First-principles data

* Pt₄Pd₂Ge₃ [Amm2]: DFT (PBEsol) (remark: doubtful: it includes the strain energy of another functional's geometry) energy of mixing from Pd2Ge and Pt2Ge in the P-62m structure 2.273 meV/atom